Simulation summary

Formula  Case  Theory  Remark  Change in ionization potential relative to the bare film (from the bulk VBM, averaged over both surfaces) [eV]
a free-standing (111) film of 5 cation layers cut from polar orthorhombic (Pca21) ZrO2  polar axis c, with 1 × (F⁻ added on the positive face and H⁺ added on the negative face) per 46 Å² cell  one-shot HSE06 on r2SCAN+rVV10 orbitals and geometries  not checked against measurements; sensitive to the arrangement of H  -0.42
free-standing (110) slab of tetragonal (P42/nmc) HfO2 with 6 cation layers  Miller indices referred to a 3.6 × 3.6 × 5.2 Å cell, 2 HF adsorbed per 26 Å² surface cell on each side  HSE06 on r2SCAN+rVV10 geometries  not checked against measurements; it may have no barrier to the lower form; the bare film was held to its symmetry; sensitive to the arrangement of H; only metastable  -0.81